Simulation summary

At the r2SCAN level, a Zn atom (bonded to 3 O; 3.89 Å from the defect) at an O vacancy (charge 0; the missing O was bonded to 2 Ga and 1 Zn; nearest metals Ga at 2.1 Å, Ga at 2.4 Å, Zn at 2.6 Å, In at 3.6 Å and In at 3.6 Å) in amorphous InGaZnO4 with a low mass density of 4.75 g cm⁻³ (remark: such values missed their lab check; a learned potential made the glass) shows a ⁶⁷Zn C_Q of 48.7 MHz and an asymmetry parameter of the nuclear quadrupole interaction of 0.41.